| crystal | symmetry | system | theory | result | expt. |
|---|---|---|---|---|---|
| hexagonal Sn3Zr5 | No. 193 | - | r²SCAN | theoretical density 7.40 g/cc; formation energy with respect to competing phases -29 meV per atom; cohesion energy 5.41 eV atom⁻¹; density of states at the Fermi level 0.49 per eV per atom | - |
| tetragonal ZnAu5Sr | No. 119 | - | r²SCAN | theoretical density 13.74 g/cc; formation energy with respect to competing phases 16 meV per atom; cohesion energy 3.36 eV atom⁻¹; density of states at the Fermi level 0.32 per eV per atom | - |
| cubic Ir2Zr3Ho | No. 227 | - | r²SCAN | theoretical density 10.71 g/cc; formation energy with respect to competing phases 161 meV per atom; density of states at the Fermi level 0.99 per eV per atom | - |
| hexagonal Ni3La2Ge | No. 187 | - | r²SCAN | theoretical density 7.24 g/cc; formation energy with respect to competing phases 30 meV per atom; cohesion energy 4.77 eV atom⁻¹; density of states at the Fermi level 0.50 per eV per atom | - |
| tetragonal AlGaCu2Te4 | No. 82 | - | r²SCAN | theoretical density 5.57 g/cc; formation energy with respect to competing phases 1 meV per atom; cohesion energy 3.30 eV atom⁻¹ | - |
| α-GeTe | R3m | no spin | r2SCAN+rVV10 | theoretical density 6.12 g/cc; cohesion energy 3.33 eV atom⁻¹ | GeTe (R3m): density = 6.14 g/cm³, cohesive energy = 589 kJ/mol (heats of formation) |
| antifluorite magnesium silicide | - | - | r²SCAN | theoretical density 2.01 g/cc; formation energy with respect to competing phases -85 meV per atom; cohesion energy 2.90 eV atom⁻¹ | density = 1.94 g/cm³ (300 K) |
| rhombohedral WMnMg2O6 | No. 146 | - | r2SCAN+rVV10 | theoretical density 5.96 g/cc; formation energy with respect to competing phases 17 meV per atom; cohesion energy 5.86 eV atom⁻¹ | - |
| tetragonal ZnMgGe | No. 129 | - | r²SCAN | theoretical density 5.01 g/cc; formation energy with respect to competing phases 61 meV per atom; cohesion energy 2.47 eV atom⁻¹; density of states at the Fermi level 0.22 per eV per atom | - |
| monoclinic copper diphosphide (CuP2) | No. 14 | - | r²SCAN | theoretical density 4.35 g/cc; formation energy with respect to competing phases -23 meV per atom; cohesion energy 3.73 eV atom⁻¹ | density = 4.2 g/cm³ |
| orthorhombic InScS3 | No. 70 | - | r²SCAN | theoretical density 3.79 g/cc; formation energy with respect to competing phases 63 meV per atom; cohesion energy 4.46 eV atom⁻¹ | - |
| monoclinic Pd2Th3Ge4 | No. 12 | - | r²SCAN | theoretical density 10.06 g/cc; formation energy with respect to competing phases -26 meV per atom; cohesion energy 5.53 eV atom⁻¹; density of states at the Fermi level 0.38 per eV per atom | - |
| orthorhombic VCaO3 | - | - | r2SCAN+U+rVV10 | theoretical density 4.32 g/cc; formation energy with respect to competing phases -18 meV per atom | density = 4.291 g/cm³ (perovskite type, X-ray cell volume) |
| tetragonal CuPrAs2 | No. 129 | - | r2SCAN+rVV10 | theoretical density 7.33 g/cc; formation energy with respect to competing phases -30 meV per atom; density of states at the Fermi level 0.21 per eV per atom | - |
| Sn2Ta2O7 | Fd-3m | - | r²SCAN | theoretical density 7.87 g/cc; formation energy with respect to competing phases 137 meV per atom; cohesion energy 6.21 eV atom⁻¹ | density = 8.33 g/cm³ (sukulaite, synthetic) |
| orthorhombic AlNa3P2 | No. 72 | - | r2SCAN+rVV10 | theoretical density 1.99 g/cc; formation energy with respect to competing phases -60 meV per atom; cohesion energy 3.03 eV atom⁻¹ | density = 1.94 g/cm³ (orthorhombic, X-ray density) |